At the DFT (r2SCAN) level, Rh_Mn in L21 Co2MnSi (1/8 substitution) shows an electronic density of states near the Fermi level (within about 0.4 eV) of 0.373 states/eV per atom, a spin polarisation near the Fermi level of 50.77 %, a net spin magnetisation per cell of 38.08 Bohr magnetons and a maximum spin magnetic moment on a single atom of 3.171 Bohr magnetons. According to hybrid DFT (HSE06), Ba2Ag4InSn3 in C222 has an electronic density of states near the Fermi level (within about 0.4 eV) of 0.441 states/eV per atom. According to r2SCAN+SOC, neutral La_i in PtLa4 in I4/m, #87 (25-atom supercell) has an electronic density of states near the Fermi level (within about 0.4 eV) of 1.145 states/eV per atom. At the DFT (PBEsol) level, Ta3TiMn8Al4 in Pm-3m shows an electronic density of states near the Fermi level (within about 0.4 eV) of 0.754 states/eV per atom, a spin polarisation near the Fermi level of -75.66 %, a maximum spin magnetic moment on a single atom of 1.282 Bohr magnetons, a MAE per atom (> 0 for easy axis) of 0.000 meV/atom, a magnetocrystalline anisotropy energy density (positive for an easy axis) of 0.000 MJ/m³ and an orbital part of the moment on the most strongly magnetic element of 0.019 Bohr magnetons. At the DFT (PBEsol) level, neutral Sb_Te (site 2 of 3) in Sc5SbTe5 in P-1, #2 (33-atom supercell) shows an electronic density of states near the Fermi level (within about 0.4 eV) of 0.385 states/eV per atom. At the DFT (PBEsol) level, vanadium substituting for W in WGe2 in I4/mmm, #139 (1/9 substitution) shows an electronic density of states near the Fermi level (within about 0.4 eV) of 0.298 states/eV per atom. At the rMS-RPBEl level, Ru2ScZr2Mg in I4mm, #107 shows an electronic density of states near the Fermi level (within about 0.4 eV) of 0.601 states/eV per atom. At the r2SCAN+rVV10 level, Nb6Sc4Ge5As in Cm, #8 (pair in the close arrangement) shows an electronic density of states near the Fermi level (within about 0.4 eV) of 0.497 states/eV per atom and an E(pair) − E(isolated defects) of -0.176 eV. At the HISS level, neutral He_i in Al3Zn2NiY3 in P-62m, #189 (27-atom supercell) shows an electronic density of states near the Fermi level (within about 0.4 eV) of 0.401 states/eV per atom. At the hybrid DFT (HSE06) level, BiTi2Sc2Sb in I4mm, #107 shows an electronic density of states near the Fermi level (within about 0.4 eV) of 0.842 states/eV per atom. At the DFT (r2SCAN) level, neutral Sc_Pd (site 1 of 5) in Pd12NbSc3 in P4/mmm, #123 (32-atom supercell) shows an electronic density of states near the Fermi level (within about 0.4 eV) of 0.368 states/eV per atom. At the hybrid DFT (HSE06) level, neutral V_Hf in ordered Hf0.5Zr0.5N in Pmmn, #59 (32-atom supercell) shows an electronic density of states near the Fermi level (within about 0.4 eV) of 0.221 states/eV per atom.